[r2SCAN] amorphous Ga-Zn mixed oxide with a molar Ga-to-Zn ratio of 1:5, Zn atom (with a share of the trapped electrons; neighbours O at 1.96, 2.06 and 2.20 Å; nearest metal Zn at 2.42 Å; 2.44 Å from the defect) at interstitial H (charge -1; as a hydroxyl; nearest metals Zn at 2.3 Å, Zn at 2.3 Å, Zn at 2.4 Å, Zn at 2.6 Å and Zn at 2.9 Å) (remark: such values missed their lab check; a learned potential made the glass; it may ionize in a larger cell; metals trap two of the electrons, and in HSE06 such forms are almost never as stable as charge +1; includes a lasting rearrangement of the glass): ⁶⁷Zn C_Q = -23.3 MHz, η (EFG) = 0.74
[LAK on r2SCAN geometries] amorphous In-Zn oxide (In:Zn = 1:5), Zn atom (bonded to 5 O; 3.83 Å from the defect) at an O vacancy (charge +2; the missing O was bonded to 4 Zn; nearest metals Zn at 2.1 Å, Zn at 2.4 Å, Zn at 2.5 Å, Zn at 3.1 Å and Zn at 3.2 Å) (remark: such values missed their lab check; a learned potential made the glass; includes a lasting rearrangement of the glass): ⁶⁷Zn C_Q = 16.9 MHz
[LAK on r2SCAN geometries] amorphous Ga-Zn mixed oxide with a molar Ga-to-Zn ratio of 1:2, Zn atom (bonded to 3 O at 1.88 to 1.95 Å), no defects, quench #4 (remark: such values missed their lab check; a learned potential made the glass): ⁶⁷Zn C_Q = 53.2 MHz
[LAK on r2SCAN geometries] amorphous Ga-Zn mixed oxide with a molar Ga-to-Zn ratio of 1:1, Zn atom (bonded to 4 O at 1.88 to 2.12 Å), no defects, quench #8 (remark: such values missed their lab check; a learned potential made the glass): ⁶⁷Zn C_Q = -26.0 MHz
[r2SCAN] amorphous In-Zn mixed oxide with a molar In-to-Zn ratio of 1:3, Zn atom (bonded to 4 O; 3.08 Å from the defect) at an O vacancy with one H 2.5 Å away (charge -1; as H on metal; the missing O was bonded to 1 In and 3 Zn; the metals nearest to the vacant site are Zn at 1.5 Å, Zn at 1.7 Å, In at 2.1 Å, Zn at 2.1 Å and Zn at 3.1 Å) (remark: such values missed their lab check; a learned potential made the glass; it may ionize in a larger cell; metals trap two of the electrons, and in HSE06 such forms are almost never as stable as charge +1): ⁶⁷Zn C_Q = -16.0 MHz, η (EFG) = 0.51
[LAK on r2SCAN geometries] amorphous Ga-Zn oxide (Ga:Zn = 2:1), Zn atom (bonded to 4 O; to 6 O without the defect; 2.45 Å from the defect) at an O vacancy holding one H (charge +1; as H on metal; the missing O was bonded to 2 Ga and 2 Zn; nearest metals Ga at 1.7 Å, Ga at 2.2 Å, Zn at 2.5 Å, Zn at 2.5 Å and Zn at 2.9 Å) (remark: such values missed their lab check; a learned potential made the glass; the sign means little, as η is near 1): ⁶⁷Zn C_Q = -27.4 MHz
[LAK on r2SCAN geometries] amorphous In-Ga-Zn oxide (In:Ga:Zn = 1:3:6), Zn atom (bonded to 5 O at 1.96 to 2.33 Å), defect-free, quenched sample 5 (remark: such values missed their lab check; a learned potential made the glass): ⁶⁷Zn C_Q = 12.0 MHz